First-principles data

We ran PBEsol on KTlSn2Br6 [R3] and found that its volume is 36.1 Å³/atom.
When Ni₂Ag₂Zn [#139] is calculated with PBEsol, the volume is 13.3 Å³/atom.
We ran MACE-MPA-0 (machine-learned potential) on V₃SnO₈ [#71] and found that its volume is 10.9 Å³/atom.
We ran GFN1-xTB (tight binding) on Al₅As₄Sb [#119] and found that its volume is 22.4 Å³/atom.